Within r2SCAN+rVV10, bis(ethylcyclopentadienyl)ruthenium adsorbed on a full inhibitor layer of aniline (bound by aniline → aniline*; 1.3 per nm²) on clean Ir(111) surface (surface cell area 1.59 nm²) is found to have a closest H···Ir contact, H of the molecule to Ir of the surface of 2.37 Å, a vertical position of the precursor's Ru atom relative to the topmost non-hydrogen atom of the unperturbed layer, positive above of 2.3 Å and a total Bader charge of the adsorbed molecule of -0.06 e.